Calculated properties

Crystal; Symmetry; System; experiment; Functional; Remark; Formation energy per atom [eV atom⁻¹]
chalcopyrite AgAlTe2; -; -; -; r²SCAN; -; -0.44
Y2Ni2Cu3; No. 12; -; -; LDA; doubtful: it includes the strain energy of another functional's geometry; -0.24
ordered Ba2Sn0.5Ge0.5O4; No. 6; -; -; SevenNet-0 (machine-learned potential); -; -2.37
HfSe2; No. 166; 2D sheet, 1L; -; SCAN+rVV10; -; -1.41
Rb5H3Cl2; No. 12; -; -; PBEsol; -; -0.89
Zr6RuPt2Si6; No. 71; -; -; vdW-DF2; doubtful: it includes the strain energy of another functional's geometry; -0.68
LaCuCoP2; No. 119; -; -; BLYP; doubtful: it includes the strain energy of another functional's geometry; -0.60
Te2As2S; No. 166; 2D sheet, 1L; -; MS-PBEl; doubtful: it includes the strain energy of another functional's geometry; -0.01
ThSi2-type YSi2; No. 141; -; -; r²SCAN+SOC; -; -0.58
AgHg2BSe4; No. 82; -; -; PBEsol; -; -0.12
In2Sb3GaTe9; No. 8; -; -; r²SCAN+D3(BJ); -; -0.23
Ni3B; I-4; -; Ni3B (orthorhombic, Pnma): formation enthalpy -88.9 kJ/mol (298 K); r²SCAN; -; -0.20
bismuthinite (Bi2S3); Pnma; -; formation enthalpy -143.1 kJ/mol, or -0.2966 eV/atom (bismuthinite); r²SCAN+D3(BJ); -; -0.50
Ag2HgSiS4; No. 121; -; -; SCAN; doubtful: it includes the strain energy of another functional's geometry; -0.42
BaNi2P2O8; No. 148; -; -; GAM; doubtful: it includes the strain energy of another functional's geometry; -1.82
Nb6Mo5Rh; No. 71; -; -; OFR2; doubtful: it includes the strain energy of another functional's geometry; -0.19
Al4P2BiAs; No. 82; -; -; HSE06; -; -0.48
ordered Fe3Ga0.5Al0.5; No. 123; -; -; PBEsol; -; -0.16
Sc4Pd2Al; No. 166; -; -; PBEsol; -; -0.59
Zr5VRu4; No. 123; -; -; PBEsol; "not the ground state; doubtful"; -0.47
Sc4Ir2Rh; No. 166; -; -; r²SCAN+D3(BJ)-ATM+SOC; -; -1.01
orthorhombic CdSnO3; -; -; -; PBEsol; -; -1.48
wurtsalt ZnZrN2; -; -; -; PBEsol; -; -1.02
ordered Sn0.5Ge0.5S0.5Te0.5; No. 6; 2D sheet, 1L; -; LDA; -; -0.15